a-SiO2 with an OH site density of 4.1 sites/nm², reaction O-H* + Ru(cymene)(chd) → O-Ru(cymene)(chd·H)* (Ru(cymene)(chd) = (1,3-cyclohexadiene)(p-cymene)ruthenium), 1.45 nm² supercell / optB88-vdW//r2SCAN+rVV10 (remark: not checked against measurements; one patch of a glass that a learned potential made; the slab has a lower form) / reaction energy from the separated reactants to the adsorbed products -1.51 eV
indium gallium zinc oxide [P2/m], Pt incorporated on the Ga sublattice (Pt_Ga), Ga and Zn ordered in rows, charge +2, spin 1/2, about C1 symmetry, nucleus: Ga with 5 O at 1.85 to 2.17 Å, 3.45 Å from the atom with the most spin / PBEsol on HSE06 geometries (remark: the isotropic part lacks core polarization) / ⁶⁹Ga isotropic hyperfine coupling 47.8 MHz / b(⁶⁹Ga) (axial hf term, A∥ = a + 2b) 7.16 MHz